First-principles data

TiN (100), bare, reaction GaCl3 → GaCl2* + Cl*, cell footprint 1.16 nm², gas pressure set to 10 Pa / transition-state theory on r²SCAN+rVV10 (remark: this method missed its lab check on sticking probabilities; a higher saddle may lie on the way; other bonds change too; the adsorbed molecule has a nearly broken bond; the product can fall back, so it assumes a further step that takes 1 s; the saddle may be that of another motion) / log10 of the net rate per site in s⁻¹, ignoring competing reactions (150 °C): 1.0 / log10 of the net rate per site in s⁻¹, ignoring competing reactions (250 °C): 0.8 / log10 of the net rate per site in s⁻¹, ignoring competing reactions (350 °C): 0.6 / log10 of the net rate per site in s⁻¹, ignoring competing reactions (450 °C): 0.5